Calculated properties

formula; space group; functional; result
triclinic C14H4O12; #2; HSE06+D3(BJ); electron band mass 4.49 m0
MnCo2Tl3; P4/mmm; DFT (PBEsol); ΔH_f 0.6 eV/atom
orthorhombic VPtGa; #63; MACE-MPA-0 (machine-learned potential); "Voigt–Reuss–Hill shear modulus 42.95 GPa; VRH Young's modulus 118.5 GPa; polycrystalline Poisson's ratio ν (Hill average) 0.380; longitudinal wave speed c_L in a polycrystal 4.301 km/s; transverse wave speed c_T in a polycrystalline solid 1.893 km/s; Debye characteristic temperature from elastic data 260.4 K"
orthorhombic HfZr3Mo2Si4; #74; hybrid DFT (HSE06); calculated energy band gap 0.0 eV